Crystal  Space group  System  Functional  Remark  Result
Rh8V  -  thin (100)-oriented layer, about 8 Å thick ({110} on the underlying cubic axes), with Ir for the outermost Rh  PBEsol+DMFT  -  maximum dynamically screened moment of a d shell in the paramagnetic state 0.137 μ_B; largest instantaneous d-electron local moment 1.825 μ_B; effective mass enhancement 1.119
tetragonal Cr3Ru(110) slab  No. 123  4.0 Å film  PBEsol+DMFT  -  maximum dynamically screened moment of a d shell in the paramagnetic state 4.238 μ_B; largest instantaneous d-electron local moment 4.345 μ_B
La2ScPdO6  C2/m  -  PBEsol+DMFT  -  maximum dynamically screened moment of a d shell in the paramagnetic state 0.743 μ_B; largest instantaneous d-electron local moment 1.178 μ_B
cubic Cr2GaSe4  No. 227  -  PBEsol+DMFT  -  maximum dynamically screened moment of a d shell in the paramagnetic state 3.569 μ_B; largest instantaneous d-electron local moment 3.746 μ_B
FeNbGe2  P4/nmm  Ti substituting for Nb, 1 in 8  PBEsol+DMFT  -  maximum dynamically screened moment of a d shell in the paramagnetic state 1.927 μ_B; largest instantaneous d-electron local moment 2.395 μ_B
orthorhombic FeNbO6Pb2  No. 38  -  PBEsol+DMFT  not the ground state  maximum dynamically screened moment of a d shell in the paramagnetic state 4.628 μ_B; largest instantaneous d-electron local moment 4.663 μ_B
MnCo3  R-3m  -  PBEsol+DMFT  -  maximum dynamically screened moment of a d shell in the paramagnetic state 1.732 μ_B; largest instantaneous d-electron local moment 2.592 μ_B; effective mass enhancement 2.385
gamma-N3Nb4  -  Li atom occupying a Nb lattice site (Li_Nb) (5-fold site), 1 in 20  PBEsol+DMFT  -  maximum dynamically screened moment of a d shell in the paramagnetic state 0.080 μ_B; largest instantaneous d-electron local moment 1.636 μ_B
Ta3VN4  P-6m2  -  PBEsol+DMFT  -  maximum dynamically screened moment of a d shell in the paramagnetic state 0.017 μ_B; largest instantaneous d-electron local moment 1.684 μ_B
rhombohedral CMoTi(11-20) slab  No. 160  6.0 Å film  PBEsol+DMFT  -  maximum dynamically screened moment of a d shell in the paramagnetic state 0.180 μ_B; largest instantaneous d-electron local moment 1.771 μ_B; effective mass enhancement 1.151
trigonal B6CrHf2  No. 162  Ta atom occupying a Hf lattice site (Ta_Hf), 1 in 6  PBEsol+DMFT  -  maximum dynamically screened moment of a d shell in the paramagnetic state 1.532 μ_B; largest instantaneous d-electron local moment 2.418 μ_B
cubic AlAuCuMn  No. 216  -  PBEsol+DMFT  -  maximum dynamically screened moment of a d shell in the paramagnetic state 3.556 μ_B; largest instantaneous d-electron local moment 3.686 μ_B